Simulation summary

[r2SCAN] HfBa2Se4 (space group P21/m), under +1.12% shear between [100] and [010]: CBM effective mass = 0.65 m₀
[LDA] VNiO4 (space group C2/m), +3% strain applied along the [010] axis: average DOS within approximately ±0.4 eV of the Fermi level = 0.396 states/eV per atom, spin polarization near the Fermi level = 16.89 %, largest on-site spin moment = 0.342 μB
[r2SCAN] Cs2AuI3Br2 (space group P-1): mass density = 4.651 g/cm3, average nearest-neighbor distance ⟨d_NN⟩ = 2.980 Å, a = 7.356 Å, lattice constant b = 7.724 Å, unit cell dimension c = 7.937 Å, ⟨d⟩ from the Cs site to its 8 NNs = 3.894 Å
[LDA (VWN)] Co5Pd4 (space group I4/mmm), FM ordering: average DOS within approximately ±0.2 eV of the Fermi level = 0.957 states/eV per atom, spin polarization near the Fermi level = -69.05 %, largest on-site spin moment = 1.833 μB
[rev-vdW-DF2] Lu2CCl2 (space group R-3m), under 1 GPa: CBM effective mass = 0.45 m₀
[GW (G₀W₀@HSE06)] KSbI4 (space group C2/m), ε_biax = +1.5% in the (100) plane (remark: doubtful: the k-points may have missed a band edge, or a crossing of bands): calculated band gap = 2.83 eV
[revTPSS] Mn2P (space group P63/mmc) (remark: doubtful: it relaxed to a cell whose proportions differ from the given one's by over 8%): enthalpy of formation = -0.23 eV per atom
[PBEsol] GaRu2V (space group P42/mmc): cell volume per atom = 13.2 Å³/atom